First-principles data

PBE predicts that C (Fd-3m) (+2% biaxial strain in (001), no Poisson relaxation) has an E(ε) − E(0) of 15.99 meV atom⁻¹ and a mean in-plane stress (negative in compression) of 21.71 GPa.
PET-OMat-S (machine-learned potential) predicts that zinc blende GaAs (F-43m) ((111) biaxial strain, ε = -4.5%) has an E(ε) − E(0) of 45.92 meV atom⁻¹ and a mean in-plane stress (negative in compression) of -7.416 GPa.
GFN1-xTB (tight binding) predicts that rock-salt TiC (Fm-3m) (+2.4% biaxial strain in the (001) plane, other dimensions held) has an E(ε) − E(0) of 21.11 meV atom⁻¹ and a mean in-plane stress (negative in compression) of 13.21 GPa.
PBEsol gives Cu2O (Pn-3m) (+1.5% biaxial strain in the (001) plane, other dimensions held) an E(ε) − E(0) of 4.172 meV atom⁻¹ and a mean in-plane stress (negative in compression) of 3.714 GPa.
PET-OMAD-S (machine-learned potential) predicts that cubic SrF2 (Fm-3m) (+1.5% biaxial strain in the (110) plane, other dimensions held) has an E(ε) − E(0) of 3.647 meV atom⁻¹ and a mean in-plane stress (negative in compression) of 2.322 GPa.
GFN1-xTB (tight binding) gives zinc blende InP (uniaxial strain ∥ [001]: -3%) an E(ε) − E(0) of 3.500 meV atom⁻¹ and a uniaxial stress (+ tensile, − compressive) of -1.385 GPa.
MEAM (force field) predicts that hexagonal close-packed Ti ((0001) biaxial strain, ε = -1.6%) has an E(ε) − E(0) of 5.690 meV atom⁻¹ and a mean in-plane stress (negative in compression) of -3.343 GPa.
CHGNet 0.3.0 (machine-learned potential) predicts that fluorite-type AuGa2 (uniaxial strain ∥ [001]: +3%) has an E(ε) − E(0) of 0.445 meV atom⁻¹ and a uniaxial stress (+ tensile, − compressive) of 0.147 GPa.
PET-OMat-S (machine-learned potential) predicts that rock salt HfC (Fm-3m) (+1% biaxial strain in (110), no Poisson relaxation) has an E(ε) − E(0) of 4.339 meV atom⁻¹ and a mean in-plane stress (negative in compression) of 5.495 GPa.
bond-order (force field) gives zinc blende CdTe ((001) biaxial strain, ε = -0.5%) an E(ε) − E(0) of 0.257 meV atom⁻¹ and a mean in-plane stress (negative in compression) of -0.243 GPa.
optB88-vdW gives cristobalite-type BPO4 (I-4) (+3% biaxial strain in (100), no Poisson relaxation) an E(ε) − E(0) of 12.06 meV atom⁻¹ and a mean in-plane stress (negative in compression) of 5.986 GPa.
r2SCAN predicts that B2NAs (P-4m2) (+1.5% uniaxial strain along [110]) has an E(ε) − E(0) of 2.349 meV atom⁻¹ and a uniaxial stress (+ tensile, − compressive) of 5.452 GPa.
PBE+D3 predicts that zinc blende GaSb (F-43m) ((001) biaxial strain, ε = -1.2%) has an E(ε) − E(0) of 2.275 meV atom⁻¹ and a mean in-plane stress (negative in compression) of -0.995 GPa.
LDA gives ordered In0.5Al0.5Sb (P-4m2) ((001) biaxial strain, ε = -0.75%) an E(ε) − E(0) of 0.813 meV atom⁻¹ and a mean in-plane stress (negative in compression) of -0.567 GPa.
rigid-ion Morse (force field) gives rock salt CaO (under uniaxial strain of +3% in the [001] direction, other dimensions fixed) an E(ε) − E(0) of 8.880 meV atom⁻¹ and a uniaxial stress (+ tensile, − compressive) of 6.471 GPa.
PET-MAD-S 1.6 (machine-learned potential) predicts that rutile RuO2 (+3% biaxial strain in (001), no Poisson relaxation) has an E(ε) − E(0) of 27.36 meV atom⁻¹ and a mean in-plane stress (negative in compression) of 13.13 GPa.
PET-MAD-S 1.6 (machine-learned potential) gives AuIn2 (Fm-3m) (+3% biaxial strain in the (111) plane, other dimensions held) an E(ε) − E(0) of 16.45 meV atom⁻¹ and a mean in-plane stress (negative in compression) of 3.423 GPa.
PBE predicts that cubic Mg2Si (uniaxial strain ∥ [111]: -2.4%) has an E(ε) − E(0) of 4.536 meV atom⁻¹ and a uniaxial stress (+ tensile, − compressive) of -2.863 GPa.
Stillinger-Weber (force field) gives ordered ZnSe0.5Te0.5 (P-4m2) (uniaxial strain ∥ [001]: +2%) an E(ε) − E(0) of 2.017 meV atom⁻¹ and a uniaxial stress (+ tensile, − compressive) of 1.268 GPa.
PET-OMAD-S (machine-learned potential) predicts that Al (Fm-3m) (-2% uniaxial strain along [001]) has an E(ε) − E(0) of 1.742 meV atom⁻¹ and a uniaxial stress (+ tensile, − compressive) of -1.706 GPa.
PET-OMat-S (machine-learned potential) predicts that CaMg2Sb2 (P-3m1) ((0001) biaxial strain, ε = -0.5%) has an E(ε) − E(0) of 0.412 meV atom⁻¹ and a mean in-plane stress (negative in compression) of -0.462 GPa.
PET-MAD-S 1.6 (machine-learned potential) gives InBPSb (R3m) (+3% biaxial strain in the (0001) plane, other dimensions held) an E(ε) − E(0) of 19.65 meV atom⁻¹ and a mean in-plane stress (negative in compression) of 4.574 GPa.
GFN1-xTB (tight binding) gives bcc Nb (uniaxial strain ∥ [110]: -1%) an E(ε) − E(0) of 0.395 meV atom⁻¹ and a uniaxial stress (+ tensile, − compressive) of -1.008 GPa.
PET-OMAD-S (machine-learned potential) gives ordered In0.5Ga0.5P (P3m1) (uniaxial strain ∥ [0001]: +1.2%) an E(ε) − E(0) of 1.407 meV atom⁻¹ and a uniaxial stress (+ tensile, − compressive) of 1.612 GPa.
PET-OMat-S (machine-learned potential) gives B2 TiRu ((110) biaxial strain, ε = +2%) an E(ε) − E(0) of 12.67 meV atom⁻¹ and a mean in-plane stress (negative in compression) of 6.677 GPa.
MACE-MPA-0 (machine-learned potential) gives cubic HgF2 (uniaxial strain ∥ [111]: -2.4%) an E(ε) − E(0) of 0.433 meV atom⁻¹ and a uniaxial stress (+ tensile, − compressive) of -0.368 GPa.
PBE predicts that cubic BAs (F-43m) (+2.25% biaxial strain in the (001) plane) has an E(ε) − E(0) of 12.47 meV atom⁻¹ and a mean in-plane stress (negative in compression) of 6.112 GPa.
PET-OMAD-S (machine-learned potential) gives Ge2Si (I41/amd) ((001) biaxial strain, ε = +1%) an E(ε) − E(0) of 1.573 meV atom⁻¹ and a mean in-plane stress (negative in compression) of 1.154 GPa.
CHGNet 0.3.0 (machine-learned potential) gives hexagonal WC (P-6m2) (+1.5% biaxial strain in the (10-10) plane) an E(ε) − E(0) of 5.912 meV atom⁻¹ and a mean in-plane stress (negative in compression) of 4.830 GPa.
PET-OMat-S (machine-learned potential) gives ordered Ga0.5Al0.5N (P4/mmm) (uniaxial strain ∥ [110]: +1.5%) an E(ε) − E(0) of 1.507 meV atom⁻¹ and a uniaxial stress (+ tensile, − compressive) of 3.490 GPa.
MACE-MPA-0 (machine-learned potential) predicts that Pt2Al3 (P-3m1) ((0001) biaxial strain, ε = -3%) has an E(ε) − E(0) of 22.96 meV atom⁻¹ and a mean in-plane stress (negative in compression) of -7.629 GPa.
GFN1-xTB (tight binding) gives zinc blende AlAs ((111) biaxial strain, ε = -1%) an E(ε) − E(0) of 1.863 meV atom⁻¹ and a mean in-plane stress (negative in compression) of -1.368 GPa.